First-principles data

Crystal  Case  Functional  Remark  Energy relative to the polar o-phase (Pca2_1) film [meV per formula unit]
Mg-doped tetragonal (P42/nmc) Hf<sub>0.5</sub>Zr<sub>0.5</sub>O<sub>2</sub> with Mg on 6.25% of cation sites and compensating vacancies on 3.12% of O sites  polar-phase (111) in-plane lattice, ε<sub>∥</sub> = -2%, this phase in its lowest-energy epitaxial orientation, single quasirandom Hf<sub>15</sub>Zr<sub>15</sub>Mg<sub>2</sub>O<sub>62</sub> supercell  DFT (LDA)  the same calculation in r2SCAN+rVV10 missed its lab check; the tetragonal cell is distorted, and is tetragonal only on average  -26.8
Hf<sub>0.5</sub>Zr<sub>0.5</sub>O<sub>2</sub> in the polar orthorhombic (Pca2₁) phase with anion-site N (3.12%) and compensating vacancies on 1.56% of the O sites  polar-phase (111) in-plane lattice, ε<sub>∥</sub> = 0%, this phase in its lowest-energy epitaxial orientation, single quasirandom Hf<sub>16</sub>Zr<sub>16</sub>O<sub>61</sub>N<sub>2</sub> supercell  DFT-r2SCAN  not checked against measurements  0.0